First-principles data

When Y2CuO4 in Cmce is calculated with HISS, the theoretical band gap is 0.00 eV.

We ran HISS on a (11-20) slab of Cd3 Hg2 S2 Te3 in No. 160 (t_film = 6.6 Å) and found that its electron affinity is 3.87 eV.

When the neutral Ti self-interstitial in rubidium titanium selenide RbTi5Se8 in No. 12 (28-atom cell, μ_i = μ_i(pure element)) is calculated with HSE06 (remark: doubtful: it includes the strain energy of another functional's geometry), the defect formation energy is 0.18 eV.

When the (110) surface of BaPdS2 in Cmcm (17.0 Å film) is calculated with LDA (remark: doubtful: it includes the strain energy of another functional's geometry), the surface energy is 0.45 J/m2.

When a (10-10) slab of Sc6RuGa2 intermetallic in No. 189 (t_film = 6.6 Å) is calculated with LDA, the work function is 3.01 eV.

We ran r2SCAN on Cu substituting for Mg (13-fold site) in Mg6CoSn2 in P-62m (1 in 18) and found that its lattice constant a is 8.082 Å, its lattice constant c is 3.232 Å, its mean distance from the doped site to its 13 nearest neighbours is 3.097 Å and its change in volume per atom is -1.645 %.

When the (110) surface of Rb2PdF3Cl in Amm2 (3.5 Å film) is calculated with HISS, the ionization energy is 7.08 eV.

When Eu substituting for La (site 1 of 2) in cubic La2O3 in Ia-3 (1 in 16) is calculated with r2SCAN (remark: doubtful: it includes the strain energy of another functional's geometry), the substitution energy is 1.38 eV.